Measurements on Nb (cubic, Im-3m) find a density of 8.57 g/cm³ (298 K). According to r²SCAN, Nb (space group Pm-3n) has a mass per unit volume of 8.352 g/cc, a mean nearest-neighbour distance of 2.721 Å, a lattice parameter a of 5.287 Å and a mean first-shell distance ⟨R⟩ for the Nb site of 3.046 Å.
At the GGA-PBEsol level, TaNiCo2 (space group P4/mmm, #123) shows a mass per unit volume of 12.72 g/cc, a mean nearest-neighbour distance of 2.531 Å, a lattice parameter a of 3.644 Å, a cell length c of 3.514 Å and a Ta-site bond length averaged over the 12 nearest neighbours of 2.546 Å.
According to r²SCAN, La4SiSbSe2 (space group Imma, #74) has a mass per unit volume of 5.844 g/cc, a mean nearest-neighbour distance of 3.112 Å, a lattice parameter a of 8.859 Å, a lattice constant b of 12.53 Å, a cell length c of 8.839 Å and a Se-site bond length averaged over the 6 nearest neighbours of 3.113 Å.
At the r2SCAN+D3(BJ) level, LuInS3 (space group Cmc21) shows a mass per unit volume of 5.168 g/cc, a mean nearest-neighbour distance of 2.493 Å, a lattice parameter a of 3.967 Å, a lattice constant b of 19.39 Å, a cell length c of 6.448 Å and a Lu-site bond length averaged over the 6 nearest neighbours of 2.689 Å.
According to r²SCAN, Nb3Hf3GeSi2 (space group P-62m, #189) has a mass per unit volume of 9.758 g/cc, a mean nearest-neighbour distance of 2.691 Å, a lattice parameter a of 7.147 Å, a cell length c of 3.628 Å and a Nb-site bond length averaged over the 11 nearest neighbours of 2.980 Å.
According to r2SCAN+rVV10, Pt2NiPdO8 (space group P-1, #2) has a mass per unit volume of 8.659 g/cc, a mean nearest-neighbour distance of 1.941 Å, a lattice parameter a of 5.120 Å, a lattice constant b of 5.133 Å, a cell length c of 6.053 Å and an O-site bond length averaged over the 3 nearest neighbours of 1.984 Å.
According to GGA-PBEsol, Lu2C (space group R-3m, #166) has a mass per unit volume of 10.05 g/cc, a mean nearest-neighbour distance of 2.379 Å, a lattice parameter a of 3.453 Å, a cell length c of 17.37 Å and a Lu-site bond length averaged over the 3 nearest neighbours of 2.379 Å.
According to r²SCAN, Ca3LaS4 (space group Cmmm, #65) has a mass per unit volume of 3.385 g/cc, a mean nearest-neighbour distance of 2.856 Å, a lattice parameter a of 8.150 Å, a lattice constant b of 11.51 Å, a cell length c of 4.052 Å and a S-site bond length averaged over the 6 nearest neighbours of 2.875 Å.
At the r²SCAN level, Nb7Ru (space group Im-3m) (+4.5% uniaxial strain along [001]) shows a mass per unit volume of 8.872 g/cc, a mean nearest-neighbour distance of 2.839 Å, a d_min(Ru–first shell) of 2.839 Å, a d_max from Ru to its first coordination shell of 2.839 Å and an average transverse strain of -1.262 %.
At the rev-vdW-DF2 level, ordered FeW0.5Mo0.5S4 (space group Imm2, #44) shows a mass per unit volume of 5.240 g/cc, a mean nearest-neighbour distance of 2.338 Å, a lattice parameter a of 3.153 Å, a lattice constant b of 23.84 Å, a cell length c of 5.463 Å and a Fe-site bond length averaged over the 6 nearest neighbours of 2.268 Å.
Experiment gives USi2 (phase not stated) a density of 8.98 g/cm³. According to GGA-PBEsol, USi2 (space group Cmmm) has a mass per unit volume of 10.24 g/cc, a mean nearest-neighbour distance of 2.668 Å, a lattice parameter a of 3.737 Å, a lattice constant b of 11.78 Å, a cell length c of 4.334 Å and a Si-site bond length averaged over the 12 nearest neighbours of 2.833 Å.
At the r²SCAN level, Ti3MoZn2 (space group Cmmm, #65) shows a mass per unit volume of 6.622 g/cc, a mean nearest-neighbour distance of 2.679 Å, a lattice parameter a of 4.404 Å, a lattice constant b of 13.05 Å, a cell length c of 3.231 Å and a Zn-site bond length averaged over the 14 nearest neighbours of 2.909 Å.
At the r²SCAN level, BaCoZnAl (space group R3m, #160) shows a mass per unit volume of 5.260 g/cc, a mean nearest-neighbour distance of 2.651 Å, a lattice parameter a of 4.279 Å and a Co-site bond length averaged over the 6 nearest neighbours of 2.504 Å.
As measured, PO2 (phase not stated) has a density of 2.54 g/cm³ (294 K, orthorhombic). According to r²SCAN, PO2 (space group I4_1/amd, #141) has a mass per unit volume of 3.522 g/cc, a mean nearest-neighbour distance of 1.867 Å, a lattice parameter a of 3.700 Å, a cell length c of 8.673 Å and a P-site bond length averaged over the 6 nearest neighbours of 1.872 Å.
According to r²SCAN, LiYbAg2P2 (space group P-3m1, #164) has a mass per unit volume of 7.263 g/cc, a mean nearest-neighbour distance of 2.619 Å, a lattice parameter a of 4.227 Å, a cell length c of 6.763 Å and an Ag-site bond length averaged over the 7 nearest neighbours of 2.648 Å.
At the r²SCAN level, Cu4P2BrCl (space group I-4) shows a mass per unit volume of 4.657 g/cc, a mean nearest-neighbour distance of 2.269 Å, a lattice parameter a of 5.598 Å, a cell length c of 9.818 Å and a Cu-site bond length averaged over the 2 nearest neighbours of 2.204 Å.